Simulation summary

F(ads) on the (Co,Si)-terminated (110) face of CoSi2, F coverage 9.9 atoms/nm² (8 per cell), most weakly bound adatom at its most stable site, the rest staying adsorbed by rev-vdW-DF2 (remark: the layer reconstructs the surface, and other reconstructions may be lower; metastable, as a structure with a displaced host atom lies lower) → imaginary vibrational frequency of F in the fixed host (lowest of three modes) 60 cm⁻¹, vibrational wavenumber of F in the frozen host (intermediate mode of three) 167 cm^-1, F local vibrational mode (LVM) frequency, highest of three, host frozen 635 cm^-1